- 4H-silicon carbide, Cd-for-C substitution (CdC), 4H phase, C h-site, charge q = 0, 2 unpaired spins, isotropic average: PBEsol (partly with r²SCAN force constants) + T-matrix and Boltzmann transport (remark: the same calculation in r2SCAN missed its lab check; leaves out scattering by the defect's spin or reorientation; rough, as it's largely extrapolated to long waves; from a small supercell, whose images affect the defect strongly) lattice thermal conductivity at 300 K (1e21 defects/cm³) 32.7 W/(m K)